DFT results

r2SCAN+rVV10 gives W(NtBu)2(NMe2)2 adsorbed on dried amorphous SiO2, with strained, exposed Si and 1.4 free OH per nm² (molecularly adsorbed at 0.34 per nm²) (remark: one small patch, and a learned potential made the glass; the surface is metastable, as it has a lower form) an adsorbate charge state from Bader charge analysis (net charge, electron gain negative) of 0.02 e and an adsorbate-induced shift of the vacuum level of -0.92 eV. r2SCAN+rVV10 predicts that HfCl4 on unpassivated, bare Ru(0001) (molecularly adsorbed at 0.99 per nm²) has an adsorbate charge state from Bader charge analysis (net charge, electron gain negative) of -0.32 e and a Δφ upon adsorption of 0.16 eV. rev-vdW-DF2 gives MoHCp(CO) adsorbed on Mo(110) a sum of net atomic Bader charges over the adsorbate of -1.17 e, a ΔΦ_ads at an area of 1.12 nm² per adsorbate of -0.59 eV and an ω_max of the adsorbate (harmonic) of 3156 cm-1. r2SCAN+rVV10 gives SiMe2Cl2 adsorbed on Ir(111), with a quarter layer of O in fcc hollows (2×2) (molecularly adsorbed at 0.98 per nm²) (remark: at best metastable, as a reacted form is lower in r2SCAN+rVV10) an adsorbate charge state from Bader charge analysis (net charge, electron gain negative) of 0.13 e and a Δφ upon adsorption of -0.65 eV. r2SCAN+rVV10 gives HfBr4 adsorbed on diamond(100)-(2×1), with one H on each dimer atom (coverage 0.99 per nm², intact) an adsorbate charge state from Bader charge analysis (net charge, electron gain negative) of 0.00 e and an adsorbate-induced shift of the vacuum level of 0.01 eV. r2SCAN+rVV10 predicts that MoO2Cl2 adsorbed on bare TiN(100) (coverage 0.86 per nm², intact) has an adsorbate charge state from Bader charge analysis (net charge, electron gain negative) of -1.59 e and a Δφ upon adsorption of 1.35 eV. rev-vdW-DF2 gives adsorbed CHCCH on Rh(111) a sum of net atomic Bader charges over the adsorbate of -0.38 e, a ΔΦ_ads at an area of 1.01 nm² per adsorbate of -0.47 eV and an ω_max of the adsorbate (harmonic) of 3044 cm-1. rev-vdW-DF2 predicts that TaNF3 adsorbed on N-terminated ε-TaN(10-11) has a sum of net atomic Bader charges over the adsorbate of -0.93 e, a ΔΦ_ads at an area of 1.12 nm² per adsorbate of 0.57 eV and an ω_max of the adsorbate (harmonic) of 753 cm-1. rev-vdW-DF2 gives TiI2 adsorbed on Si/Ti-terminated C54-TiSi2(131) (axes a < b < c) a sum of net atomic Bader charges over the adsorbate of 0.12 e, a ΔΦ_ads at an area of 1.11 nm² per adsorbate of 0.10 eV and an ω_max of the adsorbate (harmonic) of 260 cm-1. r2SCAN+rVV10 predicts that SF4 adsorption on Si(100)-2×1 with a single H on each atom of every dimer (molecularly adsorbed at 0.85 per nm²) (remark: at best metastable, as a reacted form is lower in r2SCAN+rVV10) has an adsorbate charge state from Bader charge analysis (net charge, electron gain negative) of -0.07 e and an adsorbate-induced shift of the vacuum level of 0.15 eV. r2SCAN+rVV10 gives adsorbed H2O on bare amorphous Al2O3 (molecularly adsorbed at 0.90 per nm²) (remark: one small patch, and a learned potential made the glass; at best metastable, as a reacted form is lower in r2SCAN+rVV10) an adsorbate charge state from Bader charge analysis (net charge, electron gain negative) of -0.01 e and an adsorbate-induced shift of the vacuum level of -0.25 eV. rev-vdW-DF2 predicts that SiBrI(ads) on Si-terminated WSi2(112), tetragonal phase has a sum of net atomic Bader charges over the adsorbate of -0.12 e, a ΔΦ_ads at an area of 1.24 nm² per adsorbate of 0.24 eV and an ω_max of the adsorbate (harmonic) of 427 cm-1. rev-vdW-DF2 predicts that Al(EtCp)I adsorbed on Al/Ni-terminated NiAl(110) (remark: some starts fell apart, so it may be short-lived) has a sum of net atomic Bader charges over the adsorbate of 0.28 e, a ΔΦ_ads at an area of 0.94 nm² per adsorbate of -0.43 eV and an ω_max of the adsorbate (harmonic) of 3127 cm-1. r2SCAN+rVV10 predicts that atomic F adsorbed on bare amorphous HfO2 (coverage 0.84 per nm²) (remark: one small patch, and a learned potential made the glass) has an adsorbate charge state from Bader charge analysis (net charge, electron gain negative) of -0.72 e, an adsorbate-induced shift of the vacuum level of 0.34 eV and a magnitude of the net Hirshfeld spin moment on the adsorbate of 0.00 Bohr magnetons. rev-vdW-DF2 gives adsorbed HCO on Cu(111) a sum of net atomic Bader charges over the adsorbate of -0.35 e, a ΔΦ_ads at an area of 0.9 nm² per adsorbate of -0.17 eV and an ω_max of the adsorbate (harmonic) of 2776 cm-1. rev-vdW-DF2 predicts that cyclo[CH(Si)CHCHCHCH] adsorbed on Ni/Si-terminated NiSi(010) (axes b < a < c) has a sum of net atomic Bader charges over the adsorbate of -0.91 e, a ΔΦ_ads at an area of 1.16 nm² per adsorbate of -0.75 eV and an ω_max of the adsorbate (harmonic) of 3092 cm-1. rev-vdW-DF2 gives Al(N(CH3)3) adsorbed on Ni(111) a sum of net atomic Bader charges over the adsorbate of 1.59 e, a ΔΦ_ads at an area of 0.85 nm² per adsorbate of -2.69 eV and an ω_max of the adsorbate (harmonic) of 3036 cm-1.